Computed values

Zn2PBr, two-dimensional crystal, uniaxial ε = -0.75% along the shortest lattice translation / HSE06@PBE (remark: doubtful) / E_vac − E_VBM: 4.79 eV
MnCoPd3Cu3 (space group Pmm2) / SevenNet-l3i5 (machine-learned potential) / volume: 13.7 Å^3/atom
ordered Hf0.2Zr0.8N (space group C2/m) / PBE / ΔEf: -1.77 eV/atom
WMo3S4Se4 (space group P3m1), -2.4% biaxial strain in the (0001) plane / PBE+D3(BJ) / strain component in the direction normal to (0001): 0.917 %
Ni2HgGe (space group Fm-3m) / MACE-MPA-0 (machine-learned potential) (remark: without LO-TO splitting) / highest-frequency Γ mode without LO–TO splitting: 148 cm⁻¹
VW3 (space group Cmmm) / PET-OMAD-S (machine-learned potential) / ΔEf: -0.04 eV/atom
ordered Hf0.5Zr0.25Ti0.25S2 (space group P2/m), (001) biaxial strain, ε = -3% / GLLB-SC / harmonic average of the effective mass of holes over crystal directions: 0.334 m_e
V2Nb3Ta2C7 (space group R3m), -3% strain along [0001], no Poisson relaxation / PET-OMat-S (machine-learned potential) / energy relative to the unstrained structure: 15.44 meV per atom / σ (uniaxial, tension positive): -15.65 GPa